Calculated properties

Mo(CH2CHCHCH2)3* dissociation to Mo(CH2CHCHCH2)2(CH2CHCHCH)* + H* on NH/Mo(110) with 9.1 NH species/nm², slab cell with a surface area of 1.75 nm²; r²SCAN+rVV10//rev-vdW-DF2 (remark: the same calculation in rev-vdW-DF2 missed its lab check on clean surfaces' barriers; the layer has a lower arrangement that the search missed; the barrier may be too low, as DFT didn't follow the whole path; it binds differently on the clean surface); transition-state destabilization relative to the clean surface, both energies referenced to the gas (positive = less stable): 6.39 eV
reaction Rh(acac)(cod)* → Rh(acac)* + cod* on Rh(111) precovered with 11.4 Al per nm², 1.57 nm² cell, acac: acetylacetonate, cod: 1,5-cyclooctadiene; optB88-vdW//rev-vdW-DF2 (remark: the same calculation in rev-vdW-DF2 missed its lab check on clean surfaces' barriers; the layer has a lower arrangement that the search missed; the barrier may be far too high, as the path may not begin at the reactant's lowest pose; the saddle has no imaginary mode on a rigid slab; the surface itself rearranges; the search may have missed a lower arrangement of the layer; the clean surface's value is doubtful; it binds differently on the clean surface); transition-state destabilization relative to the clean surface, both energies referenced to the gas (positive = less stable): -2.15 eV
HCOOH* → CHOH* + O* on Ru(0001) with 1.9 chd per nm², 1.59 nm² cell, chd: 1,3-cyclohexadiene; r²SCAN+rVV10//rev-vdW-DF2 (remark: the same calculation in rev-vdW-DF2 missed its lab check on clean surfaces' barriers; the clean surface's cell may differ in width); transition-state destabilization relative to the clean surface, both energies referenced to the gas (positive = less stable): 0.26 eV
reaction Ir(C2H4)2(acac)* → Ir(C2H4)(acac)* + C2H4* on Ir(111) precovered with 7.4 Si per nm², 1.61 nm² cell, acac: acetylacetonate; optB88-vdW//rev-vdW-DF2 (remark: the same calculation in rev-vdW-DF2 missed its lab check on clean surfaces' barriers; the surface itself rearranges; the clean surface's value is doubtful; it binds differently on the clean surface); transition-state destabilization relative to the clean surface, both energies referenced to the gas (positive = less stable): -0.11 eV